When the (010) surface of Ga2Al3AsSb4 (Cm) (8.6 Å film) is calculated with LDA, the E_vac − E_VBM is 5.05 eV.

When the (11-20) surface of In4P3As (R3m) (10.5 Å film) is calculated with HSE12, the E_vac − E_VBM is 5.64 eV.

We ran LDA on a nanosheet of CaTlTeI (remark: doubtful) and found that its E_vac − E_VBM is 6.29 eV.

We ran TASK on a nanosheet of Po₃Bi₂ (#166) (layer count 3) and found that its E_vac − E_VBM is 4.66 eV.

When a CuTa₂O₆(100) slab (#2) (d_slab = 3.6 Å) is calculated with r²SCAN+rVV10 (remark: not the ground state), the E_vac − E_VBM is 6.37 eV.

When a nanosheet of Sb₂SSeTe (#12) (layer count 2) is calculated with r²SCAN+D3(BJ), the E_vac − E_VBM is 5.00 eV.

When a GdTiO₃(100) slab (#62) (d_slab = 5.6 Å) is calculated with PBEsol+U+SOC (remark: doubtful), the E_vac − E_VBM is 3.22 eV.

When an AuTlS₂(100) slab (#127) (d_slab = 7.4 Å) is calculated with r²SCAN+SOC, the E_vac − E_VBM is 5.48 eV.

We ran LDA on a LiC₂HO₂(010) slab (#2) (d_slab = 4.7 Å) and found that its E_vac − E_VBM is 6.45 eV.

When the (100) surface of NaAcPb2S4 (I4/mmm) (5.9 Å film) is calculated with HSEsol, the E_vac − E_VBM is 4.84 eV.

When an InP(001) slab (#136) (d_slab = 10.4 Å) is calculated with GGA-PBEsol, the E_vac − E_VBM is 5.11 eV. Measurements on InP (F-43m) find an ionisation energy of 5.7 eV (photoemission threshold).

We ran TASK on a Zn₂HfO₄(010) slab (#55) (d_slab = 14.4 Å) and found that its E_vac − E_VBM is 5.87 eV.

When a CaCoF₄(001) slab (#88) (d_slab = 5.5 Å) is calculated with HSEsol, the E_vac − E_VBM is 7.39 eV.

We ran HSE on a Sc₂Ge₂Te₅(010) slab (#8) (d_slab = 5.8 Å) and found that its E_vac − E_VBM is 5.37 eV.

We ran r²SCAN on a BaCdO₂(001) slab (#62) (d_slab = 17.9 Å) and found that its E_vac − E_VBM is 5.38 eV.

When a CsGaBiH(11-20) slab (#156) (d_slab = 9.1 Å) is calculated with MGGAC, the E_vac − E_VBM is 4.07 eV.

We ran LDA on a NaO(010) slab (#71) (d_slab = 4.8 Å) and found that its E_vac − E_VBM is 3.78 eV.

When a Sc₂Se₃(001) slab (#70) (d_slab = 17.1 Å) is calculated with GGA-PBEsol, the E_vac − E_VBM is 5.16 eV.

We ran r²SCAN+D3(BJ)-ATM on a Sr₃SSe₂(11-20) slab (#164) (d_slab = 4.3 Å) and found that its E_vac − E_VBM is 4.76 eV.

We ran r²SCAN on a Cd₄ZnS₄Se(010) slab (#44) (d_slab = 4.1 Å) and found that its E_vac − E_VBM is 6.02 eV.

When a SrAu₂SnS₄(100) slab (#23) (d_slab = 9.7 Å) is calculated with HSE, the E_vac − E_VBM is 6.18 eV.

We ran HSE on an ordered Si₀.₅Ge₀.₂₅Sn₀.₂₅(100) slab (#40) (H-terminated 8.0 Å slab) and found that its E_vac − E_VBM is 4.91 eV.

When a nanosheet of PtTe₂ (#12) (1L) is calculated with rVV10, the E_vac − E_VBM is 4.86 eV.

We ran AM05 on a BaCuBiSe₃(010) slab (#11) (d_slab = 4.2 Å) and found that its E_vac − E_VBM is 4.14 eV.

When a CdSbO₂Cl(010) slab (#11) (d_slab = 12.0 Å) is calculated with GGA-PBEsol, the E_vac − E_VBM is 5.98 eV.

When a Hg₂ZnS₃(100) slab (#36) (d_slab = 18.1 Å) is calculated with GGA-PBEsol, the E_vac − E_VBM is 5.70 eV.

We ran GGA-PBEsol on Sn_{Pb} in a sheet of CaPb₂O₂Cl₂ (1/10 substitution) (remark: doubtful) and found that its E_vac − E_VBM is 5.84 eV.

When a Ba₅SnS₆(010) slab (#12) (d_slab = 19.9 Å) is calculated with SCAN+rVV10, the E_vac − E_VBM is 3.22 eV.

We ran HSE on a rhombohedral perovskite BaCeO₃(11-20) slab (d_slab = 6.2 Å) and found that its E_vac − E_VBM is 5.93 eV.

When a nanosheet of ordered GaTe₀.₂₅S₀.₇₅ (#8) (1L) is calculated with rVV10 (remark: doubtful), the E_vac − E_VBM is 5.35 eV.

When a Cd₃HgZnS₅(11-20) slab (#160) (d_slab = 4.1 Å) is calculated with GGA-PBEsol, the E_vac − E_VBM is 5.89 eV.

When a Cd₂Mn₃O₈(110) slab (#12) (d_slab = 15.1 Å) is calculated with GGA-PBEsol (remark: not the ground state), the E_vac − E_VBM is 5.31 eV.